DFT results

[r²SCAN] CuGaS2 in P4/mmm, no. 123: density of states within about 0.4 eV of the Fermi level = 0.361 states/eV per atom
[GGA-PBE] Zr2TiN3 (10-10) surface in P-3m1, no. 164, 10.9 Å thick film: work function = 3.01 eV
[GGA-PBE] SrBaRhO4 in I4mm, no. 107: density of states within about 0.4 eV of the Fermi level = 0.500 states/eV per atom
[PW91] AuCuSn2 (010) surface in Imm2, no. 44, 10.7 Å thick film: density of states within about 0.2 eV of the Fermi level = 0.516 states/eV per atom
[PET-OMat-S+D3(BJ) (machine-learned potential)] wurtzite GaAs in P63mc, (10-10) surface, 3.5 Å film: surface energy = 0.61 J/m² [lab value: GaAs (F-43m): surface energy = 0.87 J/m² ((110) face, fracture energy, fracture experiments)]
[r²SCAN] Ni8Al4BiSb3 in Cm, no. 8 (remark: doubtful: it includes the strain energy of another functional's geometry): energy of formation = -0.24 eV per atom
[SevenNet-l3i5 (machine-learned potential)] Al3In5N4P4 in Cm, no. 8: energy of formation = -0.22 eV per atom
[GGA-PBEsol] AuGaAl in R-3m, no. 166, Pt replacing Au, substitution level 1/8 (remark: doubtful): lattice constant c = 20.87 Å